First-principles data

- CaAgI3 (space group No. 148): r2SCAN formation energy per atom -1.2 eV/atom
- GaAs3 (space group No. 160): r2SCAN+rVV10 ρ_calc 5.21 g/cm^3, signed distance to the hull of all other phases (positive above) 192 meV/atom, cohesive energy per atom 3.08 eV/atom, Fermi-level density of states 0.13 per eV per atom
- Sc2ReRu (space group No. 123): r2SCAN net magnetic moment μ 0.0 μB per atom
- Th3SnO8 (space group No. 29), wavelength: 248, thickness: 2000, diameter: 80, bias: 5, gap: HSE06, bands: semilocal: a photodiode's simulation (drift-diffusion, with HSE06's gap and AMSET on r2SCAN's bands) bandwidth (BW) as a photodiode 3.58 GHz, photodiode quantum efficiency (QE) at 248 nm 100 %, efficiency-bandwidth product 3.58 GHz, photocurrent density at saturation 606.7 A/cm²
- sodium hydride (NaH) (space group No. 194): r2SCAN formation energy per atom -0.2 eV/atom [experimental value: NaH (rock-salt, Fm-3m): formation enthalpy = -13.7 kcal/mol, or -0.297 eV/atom (298 K)]
- Na4Hf3O7(O2) (space group P212121): r2SCAN0, of the electrons alone, at long wavelengths real part of the refractive index 1.729, optical birefringence 0.015
- NaPd3H4 (110) (space group No. 55): r2SCAN surface energy γ 0.7 J/m2
- yttrium oxyfluoride (YOF) (space group No. 61): r2SCAN net magnetic moment μ 0.0 μB per atom
- double perovskite Cs2KBiF6 (100), another cut: r2SCAN+rVV10 surface energy γ 0.4 J/m2
- primitive tetragonal YRh4B4: isotropic Eliashberg theory in PBEsol superconducting critical temperature T_c from the isotropic Eliashberg equations 12.3 K [experimental value: superconducting temperature = 11.3 K (CeCo4B4 type)]
- KBaHgSbO6 (space group No. 119): r2SCAN+rVV10 volume 14 Å³ per atom
- Ti2Po3O10 (space group No. 2): HSE06 formation energy per atom -1.8 eV/atom